Calculated properties

HSE06 on r²SCAN geometries run on trigonal Ta₂N (ditantalum nitride) in P3̄1m, migration of the cobalt interstitial (remark: not checked against measurements; a hybrid on so coarse a k-mesh is unreliable in a metal) finished: migration barrier within the (001) plane = 1.65 eV
r2SCAN run on NiSi in Pnma, W on Ni's site finished: Ω_rel (supercell size: 192 sites) = 8.6 Å^3, minimum interatomic distance between the defect atom and Si = 2.36 angstrom, displacement of the W defect atom from its site center = 0.16 angstrom, net atomic charge of the W defect atom from Bader analysis = 0.13 e
vdW-DF2 run on NMe3 adsorbed on bare Ru(0001), coverage 0.99 per nm², intact (remark: the same calculation in r2SCAN+rVV10 missed its lab check) finished: electronic adsorption energy ΔE_ads, exothermic negative = -0.93 eV
r²SCAN ΔSCF on r²SCAN+rVV10 geometries run on surface-hydroxylated (0001) α-Al₂O₃ (areal density of bridging OH = 15.3 nm⁻²), surface O atom (bonded to 2 Al, and to Al of the adsorbate; level with the adsorbate-free surface's top heavy atom; one of 3 alike) beside the adsorbed product of the step O-H* + (O)2AlCl* → (O)3Al* + HCl (earlier: AlCl3 monomer binds at O-H and loses Cl as HCl, then the grafted group loses Cl as HCl to another O-H), areal coverage of 0.73 per square nanometer (remark: its lab check passed, but had no case like this; the product may have lower forms) finished: EB(O 1s) (adsorbate-free surface E_vac = 0, calibrated to one experimental line) = 533.99 eV, EB(O 1s) − EB(substrate O 1s) = -0.25 eV, initial-state part of BE(O 1s) − BE(substrate O 1s) = -0.75 eV, final-state component of the O 1s CLS (referenced to the substrate line) = 0.50 eV
r²SCAN on r²SCAN+rVV10 geometries run on Mo(110) (clean surface), C atom (in C5H5Ru; bonded to H, 2 C and Ru; one of 5 alike) of the adsorbed product of the step RuCp2 → Ru(C5H5)* + C5H5*, areal coverage of 0.89 per square nanometer (remark: the product may have lower forms) finished: Bader atomic charge q(C) in the electronic ground state = -0.14 e, Bader atomic charge q(C) in the core-hole final state, hole charge counted = -1.25 e, increase in the adsorbate's Bader electron population with the core hole (an overestimate of the charge transfer) = 0.83, initial-state C 1s CLS range over like atoms (max − min) = 0.07 eV
ωB97X-D3(BJ) run on gaseous IrF5⁻, doublet, anion of: iridium pentafluoride finished: vibrational zero-point energy = 0.274 eV, harmonic wavenumber of the lowest-frequency vibration = 102 cm⁻¹, highest harmonic frequency ω_max = 670 cm⁻¹
RPBE on r²SCAN geometries run on cubic Nb (niobium) in Im3̄m, Nb vacancy at the (110) unstable stacking fault along the 1/2[11̄1] slip path (remark: not checked against measurements) finished: ΔE_seg (site adjacent to the fault plane, nearest position, negative = segregation favored) = -0.624 eV
transition-state theory on rev-vdW-DF2//r²SCAN+rVV10 run on bare W(110), reaction [C4H7O]* + Hf(MeCp)2Me(OMe) → Me* + [C4H7O]Hf(MeCp)2(OMe)* (Hf(MeCp)2Me(OMe) = methoxo(methyl)bis(methylcyclopentadienyl)hafnium) at a full inhibitor layer of butanal (bound by butanal → C4H7O* + ½ H2; 4.0 per nm²), 1.48 nm² cell, gas at 10 Pa (remark: not checked against measurements; from a constrained structure, not a true saddle; with estimated vibrations) finished: log10[k(250 °C)/s⁻¹] for the adsorbed precursor state reacting = -14.3
DD-r²SCAN run on polar orthorhombic hafnium oxide in Pca2₁, substitutional tantalum impurity at the hafnium site (TaHf), total spin moment of 1 μB in the -4 charge state and 0 μB in the -5 charge state (remark: an unsure charge correction) finished: mass-weighted lattice relaxation ΔQ between the -4 and -5 charge states = 2.58 amu^½ Å, maximum displacement of any atom between the q = -4 and q = -5 geometries = 0.13 angstrom
r²SCAN+rVV10 run on monoclinic (P21/c) Hf0.5Zr0.5O2 with Ta on 3.12% of the cation sites and N on 1.56% of the anion sites, stress-free, one quasi-random Zr16Hf15TaO63N cell finished: ECN(O) = 3.4, average bond length of O = 2.133 angstrom, ECN(N) = 3.8, average bond length of N = 2.121 angstrom
LDA run on samarium-doped HfO₂ in the polar Pca2_1 phase, Sm on 6.25% of cation sites with compensating V_O on 1.56% of O sites, no applied stress, Hf₃₀Sm₂O₆₃ quasirandom supercell (one configuration), homogeneous reversal via polar-spacer layer interchange (remark: not checked against measurements) finished: energy of the switched state relative to the initial state, with the dopant sites unchanged = 21.9 meV per formula unit, ferroelectric polarization Ps along c, half of the total reversal 2P_s = 50.9 μC/cm²
optB88-vdW//rev-vdW-DF2 run on the reaction CH3CHCH3* → CH3CHCH2* + H* on Al-terminated Al3Ti(110) (remark: not checked against measurements) finished: reaction energy for separately adsorbed reactants and products = 0.53 eV
r2SCAN run on amorphous InGaZnO4, In atom (bonded to 6 O; 3.81 Å from the defect) at an O vacancy holding one H (charge -1; as H on metal; the missing O was bonded to 3 In and 1 Ga; nearest metals In at 2.1 Å, In at 2.3 Å, Ga at 2.4 Å, In at 2.6 Å and Ga at 3.7 Å) (remark: such values missed their lab check, which had only other elements; a learned potential made the glass; metals trap two of the electrons, and in HSE06 such forms are almost never as stable as charge +1) finished: ¹¹⁵In quadrupolar coupling constant C_Q = 154 MHz, EFG tensor asymmetry = 0.66
B2GP-PLYP-D3(BJ)//ωB97X-D3(BJ) run on the gas-phase dissociative electron attachment e⁻ + 1-C4F8 → CF2CFCF2 + CF3⁻, parent molecule: octafluoro-1-butene (remark: not checked against measurements) finished: thermochemical threshold at 0 K = 1.98 eV
PBEsol run on cubic TaN (tantalum nitride) in Fm3̄m, random substitution of nitrogen by chlorine, concentration 6% on the nitrogen sublattice, 2.9 per 100 sites overall (remark: the perfect host distorts too; part may come from the host's own distortion) finished: r.m.s. atomic displacement √⟨u²⟩ relative to the lattice sites = 0.22 angstrom, largest principal strain against the perfect crystal at equal volume (in any cell, uncertain by up to 2 points) = 1.1 %
r²SCAN+rVV10 run on initially bare bixbyite Y₂O₃(111) surface at an adsorbed HCl coverage of 0.5 nm⁻², 1.94 nm^2 surface supercell (remark: from a provisional projection) finished: bond-averaged H-O ICOHP for added H atoms with O coordination number 1 = -9.35 eV, average H–O ICOBI of added H atoms coordinated to 1 O = 0.82
r²SCAN+rVV10 run on amorphous SiO2 with 4.1 OH per nm², gain peak (mostly the O-C stretch of CH3 bonded to O) in the infrared difference spectrum (after less before, reacting groups only, field normal to the surface, 20 cm-1 line width) of the step O-H* + Si(nPr)(OMe)3 → O-Si(nPr)(OMe)2* + MeOH, 1.5 nm² cell (remark: not checked against measurements; one small patch, and a learned potential made the glass; the product may have lower forms) finished: IR intensity increase ΔI per cell, as one line of the same peak height = 60 km/mol
harmonic transition-state theory on rev-vdW-DF2 run on reaction Ir(Me-amd)* + H* → Ir* + HMe-amd* on Al/Ir-terminated IrAl(110), HMe-amd: N,N'-dimethylacetamidine, Me-amd: N,N'-dimethylacetamidinate (remark: this method missed its lab check on barriers) finished: log10 of the forward reaction rate per site in s⁻¹ at unit coverages and 200 °C = -2.9, log10 of the forward reaction rate per site in s⁻¹ at unit coverages and 300 °C = -0.5, log10 of the forward reaction rate per site in s⁻¹ at unit coverages and 400 °C = 1.2, common logarithm of the rate constant of the back reaction in s⁻¹ per site, at 300 °C and unit coverages = 9.5
binary-encounter-Bethe (BEB) theory on Hartree-Fock orbitals with an ωB97M-V threshold run on gaseous AlH, name: aluminium monohydride (remark: not checked against measurements) finished: total EI cross section (70 eV) = 4.54 Å², total EI cross section (100 eV) = 3.96 Å², total EI cross section (200 eV) = 2.69 Å², total EI cross section (500 eV) = 1.41 Å², total EI cross section (1000 eV) = 0.815 Å²
PBEsol ΔSCF on r²SCAN+rVV10 geometries run on clean (110) surface of GaAs, Ga atom (in C2H6Ga; bonded to 2 C, and to As of the surface) of reacted GaMe3 (split into C2H6Ga (on As) and CH3 (on Ga)), areal coverage of 0.74 per square nanometer (remark: its lab check passed, but had no case like this; its calibration, in a metal, may not carry over; other products may be lower) finished: EB(Ga 2p3/2) (adsorbate-free surface E_vac = 0, calibrated to one experimental line) = 1122.18 eV
r²SCAN+rVV10 run on 1T-TiS₂ monolayer, free-standing, with adjacent upper-face and lower-face S vacancies at minimum separation and one K atom, transition-state structure for through-plane migration across the sheet finished: deformation energy, E_def, of the 2D sheet = 2.01 eV
HSE06 run on a Ga vacancy with added 2 H near the interface of amorphous SiO2 on amorphous InGaZnO4 (model 2), 2.4 Å into the amorphous InGaZnO4 from interface 1 (remark: one site in one model; includes a wider rearrangement of the stack; the defect moves or rebonds away from this site; not checked against measurements) finished: H binding energy, positive when bound, referenced to 2 separate H_i 5.0 Å into a-InGaZnO₄, EF at mid-gap of a-InGaZnO₄ = 0.26 eV
detailed balance with unit sticking on r²SCAN+rVV10//rev-vdW-DF2 run on HCN on the mixed nitrogen/titanium-terminated TiN (100) surface (remark: the same calculation in rev-vdW-DF2 missed its lab check on binding energies) finished: base-10 logarithm of the desorption rate constant in s⁻¹ at 200 °C = 7.3, base-10 logarithm of the desorption rate constant in s⁻¹ at 300 °C = 8.9, base-10 logarithm of the desorption rate constant in s⁻¹ at 400 °C = 10.0
PBE0-D3(BJ)/SMD//B3LYP-D4 run on aqueous cleavage of the Hf-O bond of HfF3-OSi(OH)3 (a cluster model of a silicate of Hf) by acid hydrolysis with H3O⁺, reactants plus 3 explicit H2O, etchant conc. 1 M, hydrolysis route (remark: this method missed its lab check; the change with temperature is unreliable; the metal has fewer neighbors than in many solids, so may react far more easily than its film; the metal may hold too few waters; ωB97M-V's barriers on metals are below measured ones; forms with a further bridge, which can be much lower, were left out) finished: log10 of the Eyring rate constant per bond (s⁻¹) at 80 °C and 1 M etchant = 7.4, log10 of the Eyring rate constant per bond (s⁻¹) at 160 °C and 1 M etchant = 8.3
ωB97M-V/C-PCM//B3LYP-D4 with no outer waters run on reaction [Pb(H₂O)₆]²⁺ + C₂H₃N₃ ⇌ [Pb(C₂H₃N₃)(H₂O)₅]²⁺ + H₂O in aqueous solution, ligand, in any protonation state: 1,2,4-triazole (remark: the same calculation in ωB97M-V/SMD missed its lab check) finished: log10 K_assoc at T = 25 °C = 2.5
LAK on r²SCAN geometries run on amorphous Ga₂O₃ (a-Ga₂O₃), Ga atom (bonded to 4 O; 3.55 Å from the defect) at an O vacancy holding one H (charge -1; as H on metal; the missing O was bonded to 4 Ga; nearest metals Ga at 1.9 Å, Ga at 2.1 Å, Ga at 2.2 Å, Ga at 2.3 Å and Ga at 3.2 Å) (remark: such values missed their lab check; a learned potential made the glass; metals trap two of the electrons, and in HSE06 such forms are almost never as stable as charge +1) finished: C_Q (e²qQ/h) of ⁷¹Ga = -17.9 MHz
binary-encounter-Bethe (BEB) theory on Hartree-Fock orbitals with an ωB97M-V threshold run on gaseous Ga(C5Me5)Me, name: methyl(pentamethylcyclopentadienyl)gallium (remark: not checked against measurements) finished: ⟨σ_ion v⟩ for Maxwellian electrons at kT_e = 2 eV = 2.1e-15 m³/s, ⟨σ_ion v⟩ for Maxwellian electrons at kT_e = 3 eV = 1e-14 m³/s, ⟨σ_ion v⟩ for Maxwellian electrons at kT_e = 5 eV = 4.9e-14 m³/s, ⟨σ_ion v⟩ for Maxwellian electrons at kT_e = 10 eV = 2.2e-13 m³/s
HISS run on near-interface Si dangling-bond defect in HfO₂/Si(001) (three Si neighbors) after substitution of Sb for the undercoordinated atom, interface 2 (lower Si(001) face in contact with HfO₂), 0.7 Å into the Si (remark: one site in one model; not checked against measurements) finished: passivation reaction energy (negative if exothermic) exchanging atoms with rhombohedral Sb and Si (Fermi level at mid-gap of Si) = -1.06 eV
rev-vdW-DF2 run on reaction C6H6* → CHCHCHCHCHCH* on Ni(111) (remark: not checked against measurements) finished: reaction energy for separately adsorbed reactants and products = 0.87 eV
HSE06 on r²SCAN+rVV10 geometries run on Pca2₁ Hf₀.₅Zr₀.₅O₂ with Ga on 6.25% and Ta on 6.25% of the cation sites, no applied stress, one quasirandom Hf₁₄Zr₁₄Ga₂Ta₂O₆₄ supercell, single-domain homogeneous reversal, Pbcm-mediated, O crossing from one side of the cation planes to the other (remark: not checked against measurements) finished: switching barrier Eb = 173.6 meV per formula unit
rev-vdW-DF2 run on splitting of surface-bound AlCl₃ into surface-bound AlCl₂ and Cl on the Al/Ni-terminated (110) face of NiAl already carrying 12.8 adsorbed aluminum atoms per square nanometer, cell cross-section 0.94 nm^2 (remark: the barrier may be too high, as the path starts above the reactants' lowest state; the surface itself rearranges) finished: TS Al···Cl distance (bond cleavage) = 3.18 angstrom, magnitude of the imaginary vibrational wavenumber at the saddle point, slab kept rigid = 25 cm⁻¹, net Bader charge of the adsorbate at the transition state = -1.25 e, change in forward activation energy on including zero-point energy = -0.02 eV
r2SCAN run on interstitial C at the Σ11 (113)[1-10] symmetric tilt grain boundary in fluorite CoSi2, 2.13 solute atoms per nm² finished: minimum C–Si separation = 1.88 angstrom, minimum C–Co separation = 2.09 angstrom, expansion normal to the boundary relative to the clean boundary = 0.12 angstrom